{"formula": "amorphous gallium-zinc oxide (1:1 Ga:Zn)", "case": "O atom (neighbours Ga at 1.83 Å (which has 3 O), Ga at 1.87 Å (4 O), Zn at 2.04 Å (4 O); 1.96 Å from the defect) at an O vacancy holding one H (charge 0; as H on metal; the missing O was bonded to 2 Ga and 1 Zn; nearest metals Zn at 1.9 Å, Ga at 1.9 Å, Ga at 2.3 Å, Zn at 3.3 Å and Ga at 3.3 Å)", "xc": "HSE06 on r²SCAN geometries", "remark": "a learned potential made the glass; this form is never the stable one in HSE06", "s-projected atomic spin population (PAW sphere) [electrons]": 0.006, "α minus β p-electron population in the atom's PAW sphere [electrons]": 0.071}
{"formula": "a-InGaZnO (In:Ga:Zn = 1:1:2)", "case": "Zn atom (neighbours O at 2.01, 2.06, 2.06, 2.13 and 2.18 Å; nearest metal Ga at 2.99 Å), quenched structure 3, no defects", "xc": "LAK ΔSCF on r²SCAN geometries", "remark": "not checked against measurements; a learned potential made the glass", "Zn 2p XPS binding energy shift vs. the mean over Zn atoms in the defect-free film [eV]": 0.20}
{"formula": "pristine (1̄11) facet of m-HfO₂", "case": "one impact of a neutral 35 eV Ar atom, incident along the normal, aimed at a point 0.1 Å from the middle of the widest gap between the top atoms, on a line that passes 0.30 Å from O 2.0 Å below the top and 1.78 Å from Hf 1.5 Å below the top, slab at 0 K, at the moment of the greatest force on the projectile", "xc": "r²SCAN+rVV10 on r²SCAN geometries", "remark": "not checked against measurements; one trajectory, not a mean", "potential energy with respect to the substrate at rest and the projectile at infinite separation [eV]": 17.16}
{"formula": "a-InGaZnO₄ cooled at a rate of 270 × 10¹² K/s", "case": "Ga atom (bonded to 4 O; 4.00 Å from the defect) at an O vacancy (charge 0; the missing O was bonded to 2 In and 2 Zn; nearest metals Zn at 1.5 Å, Zn at 1.9 Å, In at 1.9 Å, In at 2.4 Å and Ga at 3.5 Å)", "xc": "DFT (r2SCAN)", "remark": "such values missed their lab check; a learned potential made the glass", "⁷¹Ga quadrupole coupling constant (C_Q) [MHz]": -17.5, "electric field gradient asymmetry parameter": 0.68}
{"formula": "dissociative attachment of a free electron to CBr₂I₂ (gas phase, products CBr₂I⁻ and I)", "xc": "PBE0-D3(BJ)//ωB97X-D3(BJ)", "remark": "not checked against measurements", "0 K thermochemical threshold energy [eV]": -0.68}
{"formula": "ScCl₃⁻ + C₂H₄⁺ ion-pair channel of gas-phase ScCl₃(C₂H₄) under electron impact", "xc": "B2GP-PLYP-D3(BJ)//ωB97X-D3(BJ)", "remark": "not checked against measurements", "0 K thermochemical threshold energy [eV]": 9.37}
{"formula": "Ru", "sg": "P6₃/mmc, no. 194", "case": "open [11̄00] step on the (0001) surface, unreconstructed monatomic steps, vicinal (112̄6) surface, terrace width 4.0 Å, averaged over the two alternating steps and over Ru atoms with coordination number 10 (cutoff 3.15 Å)", "xc": "DFT-PBEsol", "outward displacement from the bulk position normal to the vicinal surface [Å]": -0.01, "average relative bond-length change Δd/d_bulk [%]": -0.8, "occupied d-band center relative to the Fermi level [eV]": -2.96}
{"formula": "electron-induced dipolar dissociation of gaseous GeOF into O⁻ and GeF⁺", "xc": "ωB97M-V//ωB97X-D3(BJ)", "remark": "not checked against measurements", "0 K thermochemical threshold energy [eV]": 9.90}
{"formula": "amorphous In-Ga oxide (In:Ga = 1:5)", "case": "O atom (bonded to 3 Ga; 3.87 Å from the defect) at an O vacancy (charge +2; the missing O was bonded to 3 Ga; nearest metals Ga at 2.0 Å, Ga at 2.1 Å, Ga at 2.5 Å, In at 3.0 Å and Ga at 3.3 Å)", "xc": "LAK on r²SCAN geometries", "remark": "such values missed their lab check; a learned potential made the glass", "oxygen-17 quadrupolar coupling C_Q [MHz]": 6.19}
{"formula": "LiIrAl₂", "sg": "Fm3̄m, no. 225", "xc": "RPBE + Boltzmann transport", "remark": "the same calculation in r2SCAN missed its lab check", "electron-phonon resistivity ρe-ph at T = 295 K [uOhm cm]": 10.4, "electron-phonon resistivity ρe-ph at T = 373 K [uOhm cm]": 13.5, "electron-phonon resistivity ρe-ph at T = 673 K [uOhm cm]": 25.1}
{"formula": "MoOCl₄(a) + Si(a) → MoOCl₃(a) + SiCl(a) on Mo₅Si₃(110) (Si-terminated)", "xc": "harmonic transition-state theory on optB88-vdW//rev-vdW-DF2", "remark": "the same calculation in rev-vdW-DF2 missed its lab check on barriers; a bond is so stretched that an adsorbate may be little more than its pieces", "log10 kb (s⁻¹ per site, unit coverages) at 300 °C": -4.9}
{"formula": "CoAl(001)/PbTiO₃(001)/CoAl(001) capacitor (P4mm film, Co-terminated electrodes) under short-circuit boundary conditions", "case": "single-domain PbO-terminated slab, 17 cation layers thick, CsCl-type CoAl constrained to the slab's in-plane lattice, abrupt contacts", "xc": "r²SCAN+rVV10", "remark": "not checked against measurements; carriers spilled into the film in r2SCAN+rVV10, so barriers and fields reflect a pinned band edge, not the interface", "out-of-plane polarization at the film center normalized to the bulk value [%]": 90}
{"formula": "Cu", "sg": "Fm-3m", "case": "H-P pair (interstitial H and P on Cu's site), 108-site supercell, 2.39 Å apart, sharing no host neighbours, H beside 5 Cu", "xc": "DFT (r2SCAN)", "off-centre shift of phosphorus relative to its lattice site [Å]": 0.32}
{"formula": "zinc-blende CdS", "case": "As_S center", "xc": "G0W0 from r²SCAN + r²SCAN relaxation energies", "remark": "may be too deep; a charge may not be stable; not converged with the cell's size; not checked against measurements", "(2+/+) thermodynamic transition level above the valence band edge [eV]": 0.32}
{"formula": "antipolar o-Hf₀.₅Zr₀.₅O₂ (Pbca) with 18.8% Er cation substitution compensated by 4.69% vacancies on the O sublattice", "case": "0 GPa, Hf₁₃Zr₁₃Er₆O₆₁ quasirandom supercell, single configuration", "xc": "r²SCAN+rVV10", "remark": "the antipolar phase is strongly distorted; a more distorted form of the stress-free antipolar phase is lower", "ECN(Er)": 6.6, "mean bond length of erbium atoms [Å]": 2.281, "ECN(Hf)": 6.5, "mean bond length of hafnium atoms [Å]": 2.128, "ECN(Zr)": 6.7, "mean bond length of zirconium atoms [Å]": 2.141}
{"formula": "gas-phase dissociative ionization e⁻ + ScEtCl2 → ScEtCl + Cl⁺ + 2 e⁻", "xc": "CCSD(T)//ωB97X-D3(BJ)", "remark": "not checked against measurements", "0 K thermochemical threshold energy [eV]": 18.41}